First-principles data

DFT (r2SCAN) run on Ca2IrAl3 (space group P6_3/mmc) finished: σ_abs/V for a small spherical nanoparticle in water at λ = 400–700 nm = 15 μm²/μm³, σ_abs/V for a small spherical nanoparticle in water at λ = 700–1350 nm = 5.9 μm²/μm³